First-principles data

With r2SCAN, we obtain for LaZrSn [P4/nmm] a unscreened plasma energy of free electrons of 2.56 eV, a least unscreened plasma energy over polarisations of 1.39 eV, a lowest plasmon of 13.38 eV, a sunlight absorbed by an opaque piece of 52 %, a daylight through a 10 nm film of 25 % and a width of hyperbolic range of 0.00 eV.